DFT results

* Ca2Zn3Sn6 (Cmcm), element: Sn: DFT (r2SCAN) ¹¹⁹Sn ΔδIS (max − min over sites) 0.40 mm/s, ¹¹⁹Sn quadrupole splitting 0.53 mm/s
* La3SnI3 (I4_132), element: Sn: r2SCAN+rVV10 ¹¹⁹Sn ΔδIS (max − min over sites) 0.00 mm/s, ¹¹⁹Sn quadrupole splitting 0.05 mm/s